Crystal, Space group, System, Functional, Calculated largest spacing between adjacent energy levels near the Fermi level [eV], Calculated occupied-unoccupied gap [eV]
Cs2KCrBr6, Fm-3m, "neutral V(Cs), 30-atom host supercell", GGA-PBEsol, 1.488, 0.000